DFT (r2SCAN) predicts that a Hg-for-In substitution in c-In2O3 (indium site having 6 oxygen neighbours, mean distance 2.19 Å, excess of spin-up over spin-down worth 1 μB at charge 0 and 0 μB at charge -1) (remark: such energies were too low in their lab check) has a vertical optical transition energy for electron ionization at q = -1 of 1.21 eV.

B3LYP-D4/C-PCM with no outer waters predicts that aqueous [Sn(NO3)(OH)(H2O)] (roughly pyramidal, with the ion at the apex, singlet, ligand bound by 2 O; ligand, in any protonation state: nitrate) has a shortest Sn–O_lig distance of 2.361 Å, a longest Sn–O_lig bond length of 2.790 Å, a Sn–OH distance of 2.061 Å and a Sn–O distance to the aqua ligand of 2.351 Å.

HSE06 on r²SCAN geometries gives Sn-doped MgZnO2 (Pmc2₁), 12.5% Sn_Mg, 2.6×10²¹ cm⁻³ (ordered-alloy model without spin-orbit coupling, periodic arrangement of neutral dopant atoms, undoped bulk r2SCAN cell dimensions) (remark: not checked against measurements; the host is distorted throughout the cell) a theoretical lowest unoccupied minus highest occupied band energy in the doped supercell over the k-point set of 2.883 eV.

LAK on r²SCAN geometries predicts that a Zn atom (bonded to 4 O at 1.95 to 2.04 Å) in amorphous In-Zn oxide (In:Zn = 1:5) (defect-free, quenched sample 4) (remark: such values missed their lab check; a learned potential made the glass) has a ⁶⁷Zn NMR quadrupolar coupling parameter C_Q of 18.4 MHz.